DFT results

1. amorphous Hf-Lu-O-N (cation ratio Hf:Lu = 84:16, N/(N+O) = 0.5): r²SCAN (remark: a learned potential made the glass) static dielectric constant 26.3
2. amorphous GeSe (atomic ratio Ge:Se = 10:90): r2SCAN with HSE06's shift (remark: a learned potential made the glass) refractive index at 1550 nm 2.584
3. amorphous LaSiTaOx (La:Si:Ta = 50:43:7): a learned potential density 4.953 g/cm³, number density 67.70 atoms/nm³, mean coordination of the cations 5.83
4. amorphous Zr50Ti33W17 oxide: r2SCAN with HSE06's shift (remark: a learned potential made the glass) calculated Tauc gap 4.08 eV, refractive index at 633 nm 2.233
5. amorphous H40Si33N17O10 at 2.318 g/cm³: r²SCAN (remark: a learned potential made the glass) static dielectric constant 6.99
6. amorphous HfAlLaOx (Hf:Al:La = 90:5:5): r²SCAN (remark: a learned potential made the glass) static dielectric constant 17.9
7. amorphous As–Sb–Te (50 at.% As, 16 at.% Sb and 34 at.% Te): r2SCAN with HSE06's shift (remark: a learned potential made the glass; this method failed a lab check: Tauc gap, between like materials) calculated Tauc gap 0.747 eV
8. amorphous As–Sb–Te (15 at.% As, 50 at.% Sb and 35 at.% Te): r2SCAN with HSE06's shift (remark: a learned potential made the glass; this method failed a lab check: Tauc gap, between like materials) calculated Tauc gap 0.448 eV